v2-sregTM gives Ba3Zr2TaO9 [P-3m1] an average DOS within approximately ±0.4 eV of the Fermi level of 0.189 states/eV per atom.
r²SCAN gives a sheet of Nb2Se3 [P3m1] (1 layer) an average DOS within approximately ±0.2 eV of the Fermi level of 0.452 states/eV per atom.